Stillinger-Weber (force field) run on CdHgZn4Se2Te4 in C2 finished: transverse speed of sound in a polycrystal = 1.884 km/s, elastic Debye temperature = 206.6 K
MACE-MPA-0 (machine-learned potential) run on K3Na3O2S in Cm finished: transverse speed of sound in a polycrystal = 2.227 km/s, elastic Debye temperature = 253.0 K
HSE12+SOC run on BaSr3Bi2O in Immm finished: transverse speed of sound in a polycrystal = 2.040 km/s, elastic Debye temperature = 209.5 K
MACE-MPA-0 (machine-learned potential) run on Ta3Nb3MoW2Mn3 in Imm2 finished: transverse speed of sound in a polycrystal = 2.718 km/s, elastic Debye temperature = 361.7 K